At the r2SCAN level, Rh self-diffusion along the Σ5 (001) twist grain boundary in fcc Rh (remark: this method missed its lab check; may depend on the cell's width) shows a migration energy of the Rh self-interstitial atom (SIA) in the [310] direction of 0.44 eV and a migration energy of the Rh self-interstitial atom (SIA) in the [-130] direction of 0.44 eV.